Simulation summary

We ran PW91 on neutral lithium on the niobium site (Li_Nb) in Li2TaNbO6 (space group R3, No. 146) (supercell of 40 atoms) and found that its net spin magnetization integrated over the cell is 4 Bohr magnetons and its largest local magnetic moment (spin contribution) is 0.519 Bohr magnetons. We ran LDA (VWN) on nitrogen incorporated on the oxygen sublattice (N_O) (site 2 of 2) in ScCu2InO4 (space group P-3m1, No. 164) (doped with 25% nitrogen) (remark: doubtful: the moment doesn't fit the electron count, so bands are partly filled on this k-mesh) and found that its net spin magnetization integrated over the cell is 0.742 Bohr magnetons and its largest local magnetic moment (spin contribution) is 0.270 Bohr magnetons. When carbon incorporated on the nitrogen sublattice (C_N) (site 2 of 4) in Ga5AlN6 (space group R3, No. 146) (substituted fraction x = 1/24) is calculated with GGA-PBEsol (remark: doubtful: the moment doesn't fit the electron count, so bands are partly filled on this k-mesh), the net spin magnetization integrated over the cell is 0.744 Bohr magnetons and the largest local magnetic moment (spin contribution) is 0.127 Bohr magnetons. We ran GGA-PBEsol on a neutral iron-site vacancy (V_Fe) (site 1 of 2) in PbFe2TiO6 (space group R3, No. 146) (supercell of 40 atoms) and found that its net spin magnetization integrated over the cell is 8.002 Bohr magnetons and its largest local magnetic moment (spin contribution) is 3.654 Bohr magnetons. We ran r2SCAN+rVV10 on a neutral Ni vacancy in ilmenite-type MnNiO3 (space group R-3) (40-atom cell) and found that its net spin magnetization integrated over the cell is 7.999 Bohr magnetons and its largest local magnetic moment (spin contribution) is 2.703 Bohr magnetons. We ran vdW-DF-C09 on phosphorus incorporated on the sulfur sublattice (P_S) in In4Te2SeS (space group P3m1, No. 156) (substituted fraction x = 1/4) (remark: doubtful) and found that its net spin magnetization integrated over the cell is 0.401 Bohr magnetons and its largest local magnetic moment (spin contribution) is 0.084 Bohr magnetons. We ran GGA-PBE on tin incorporated on the gallium sublattice (Sn_Ga) (site 2 of 2) in defect chalcopyrite HgGa2Se4 (substituted fraction x = 1/10) and found that its net spin magnetization integrated over the cell is 0.926 Bohr magnetons and its largest local magnetic moment (spin contribution) is 0.164 Bohr magnetons. We ran vdW-DF-cx on a neutral zinc-site vacancy (V_Zn) (site 4 of 4) in CdZn4S5 (space group Cm, No. 8) (supercell of 30 atoms) (remark: doubtful: the moment doesn't fit the electron count, so bands are partly filled on this k-mesh) and found that its net spin magnetization integrated over the cell is 0.872 Bohr magnetons and its largest local magnetic moment (spin contribution) is 0.197 Bohr magnetons.